DFT results

r2SCAN+rVV10 predicts that 6R-PbI$_{2}$ (#166) (calculated at 300 K) has a median group velocity of heat-carrying phonons along the direction of highest thermal conductivity of 0.86 km s⁻¹ and a median lifetime of phonons carrying heat along the best-conducting direction of 11 ps.